crystal & case & method & remark & result \\
\hline
Si(111) surface with every top-layer Si atom singly H-terminated & reaction Si-H* + MoO2Cl2 → Si-MoO2Cl* + HCl (ligand exchange on a hydrogen-ended surface), 1.15 nm² cell & HSE06-D3(BJ)//r2SCAN+rVV10 & not checked against measurements & ΔE_ads before reaction (negative if bound) -0.49 eV; reaction energy from separated reactants to separated products 0.30 eV; energy of the adsorbed products relative to the separated reactants, before desorption 0.03 eV; energy needed to release the adsorbed product into the gas phase 0.26 eV \\
gaseous (cyclopentadienyl)tris(dimethylamido)zirconium (ZrCp(NMe2)3) & Zr atom (bonded to 3 N and 5 C), isolated molecule & r2SCAN ΔSCF on r2SCAN+rVV10 geometries & its lab check passed, but lacked some of these elements; less sure for a transition metal in a compound & shift in Zr 3d5/2 core ionisation energy relative to zirconium attached to 4 Cl in ZrCl4 gas -3.89 eV; initial-state part of BE(Zr 3d5/2) − BE(3d5/2 of Zr bonded to 4 Cl in ZrCl4 gas) -3.31 eV; final-state effect on the Zr 3d5/2 core-electron binding energy shift from Zr bonded to 4 Cl in gaseous ZrCl4 -0.58 eV \\
clean (111) surface of copper & reaction [C6H4N3]* + Ru(EtCp)2 → EtCp* + [C6H4N3]Ru(EtCp)* (Ru(EtCp)2 = bis(ethylcyclopentadienyl)ruthenium) at a full inhibitor layer of benzotriazole (bound by benzotriazole → C6H4N3* + ½ H2; 4.7 per nm²), 1.48 nm² cell, gas at 10 Pa & transition-state theory on rev-vdW-DF2//r2SCAN+rVV10 & not checked against measurements; a surface atom is drawn up, over an unknown barrier; from a constrained structure, not a true saddle; with estimated vibrations & decadic logarithm of the rate coefficient in s⁻¹ for reaction out of the adsorbed state at 250 °C -46.5 \\
CHC(CH)CH* dissociation to CHCCH* and CH* on the silicon-terminated hexagonal MoSi2(10-11) surface & - & rev-vdW-DF2 & the surface itself rearranges & r‡(C–C), breaking bond 2.13 Å; magnitude of the imaginary vibrational wavenumber at the saddle point, slab kept rigid 375 cm⁻¹; net Bader charge on the adsorbate in the activated complex -3.02 e; ΔE_ZPE‡ for the forward reaction -0.12 eV \\
P4mm PbTiO3(001) ferroelectric capacitor with SrO-terminated SrRuO3(001) top and bottom electrodes in short circuit & 17 cation planes thick, ending in TiO2, cubic perovskite SrRuO3 strained to fit the film, abrupt single-domain model, with Sn in place of all the outermost cations at its top interface, polarized away from the top interface & r2SCAN+rVV10 & not checked against measurements & out-of-plane strain ε_zz in the middle of the film (vs. bulk at the same in-plane lattice constants) -3.4 %; mean out-of-plane polar cation–anion displacement δ_z in the bulk crystal 0.41 Å \\
clean TiN(100) slab & C atom (bonded to H, C and S, and to Ti of the surface; one of 2 alike) of intact adsorbed thiophene, coverage 0.86 per nm² & RPBE ΔSCF on r2SCAN+rVV10 geometries & not checked against measurements & core-level C 1s binding-energy shift (relative to C bonded to H, C and S in gaseous thiophene, after adding the adsorbate-free surface's work function) -3.81 eV \\
orthorhombic Pca2_1 Hf0.5Zr0.5O2 with Al and Y on 3.12% and 3.12% of the cation sites and compensating V_O on 1.56% of the O sites & stress-free, one quasi-random Hf15Zr15AlYO63 cell, single domain, axis 1 the long one and 3 along the polarization as counted from fluorite & r²SCAN & not checked against measurements & piezoelectric tensor element e33 -1.36 C/m²; piezoelectric tensor element e31 -1.90 C/m²; piezoelectric tensor element e32 -1.56 C/m²; piezoelectric tensor element e15 -0.25 C/m²; piezoelectric tensor element e24 0.74 C/m² \\
clean (0001) surface of cobalt & reaction Ru(tmm)(CO)3 → Ru(tmm)(CO)2* + CO* (Ru(tmm)(CO)3 = tricarbonyl(trimethylenemethane)ruthenium) at a full inhibitor layer of ethanol (bound by EtOH → C2H5O* + ½ H2; 5.4 per nm²), 1.47 nm² cell & optB88-vdW//r2SCAN+rVV10 & not checked against measurements; a spectator ligand has slipped on or left its metal; the inhibitors move aside, over an unknown barrier & ΔE, separated reactants → adsorbed products 0.25 eV \\
indium gallium oxide (amorphous, 2 In per 1 Ga) & O atom (bonded to 2 In and 1 Ga at 1.86 to 2.10 Å), defect-free, quenched sample 1 & r2SCAN with semicore states & such values missed their lab check; a learned potential made the glass & C_Q (e²qQ/h) of ¹⁷O 5.54 MHz \\
AlF2⁻ + Cl dissociation channel of electron attachment to an isolated AlF2Cl molecule & - & r2SCAN-D4//ωB97X-D3(BJ) & not checked against measurements & 0 K thermochemical threshold energy 3.13 eV \\
bare, unpassivated NiSi(010) (space group No. 62, Pnma setting, b shortest) & O atom (bonded to C; one of 4 alike) of intact adsorbed W(CO)6, coverage 0.89 per nm² & r2SCAN ΔSCF on r2SCAN+rVV10 geometries & its lab check passed, but had no case like this; the thin slab distorts; the surface is metastable, as it has a lower form; a bond of the surface opens & O 1s core-level binding energy (CLBE, Fermi-level reference, aligned to one measured peak) 532.36 eV \\
AlH(NCO)⁻ + H dissociation channel of electron attachment to an isolated AlH2(NCO) molecule & - & r2SCAN-D4//ωB97X-D3(BJ) & not checked against measurements & 0 K thermochemical threshold energy 1.98 eV \\